When Bi3Ca4Sr2F2 (I4/mmm, tetragonal) is calculated with r2SCAN+rVV10, the volume is 28 Å³ per atom.

We ran r2SCAN+rVV10 on Ag3K2FrAs2 (R-3m, rhombohedral) and found that its volume is 29 Å³ per atom.